Simulation summary

Calculations on a neutral B-on-Ni antisite defect (site 2 of 3) in Ni₇B₃ [P6₃mc, No. 186] (Ni-rich environment, 40 atoms per supercell) with PBEsol yield a formation energy E_f of 2.93 eV.
With rVV10, we obtain for a neutral Sb-on-S antisite defect in Sb₄Te₂S [R-3m, No. 166] (supercell size: 28 atoms, reference: pure elements) a formation energy E_f of 1.27 eV.
Calculations on a neutral Ni vacancy defect (5-fold site) in Ni₂HfGe₂ [P4/nmm, No. 129] (supercell size: 40 atoms, reference: pure elements) with TM (remark: doubtful: it includes the strain energy of another functional's geometry) yield a formation energy E_f of 1.30 eV.
Calculations on a neutral Sn-on-In antisite (site 4 of 5) in MgIn12Sn3 [P4/mmm] (32-atom cell, from the pure elements) with PBEsol yield a formation energy E_f of -0.03 eV.